DFT results

[PBEsol] α-cristobalite SiO2(101) with a single-silanol density of 4.9 nm⁻², band of the Si-O stretch of O bonded to Si and Y (the higher in wavenumber of 2 such; one mode per cell) at the reacting site after the step Y-O-H* + HfCl4 → Y-O-HfCl3* + HCl (earlier: YCp3 binds at O-H and loses Cp as CpH, then H2O replaces the grafted group's Cp with OH, releasing CpH (twice)), lateral cell size 1.6 nm² (remark: such values missed their lab check in r2SCAN+rVV10; another conformer than in r2SCAN+rVV10; one OH had gained or lost an atom beforehand, which the equation doesn't show; the product may have lower forms): harm. freq. = 1056 1/cm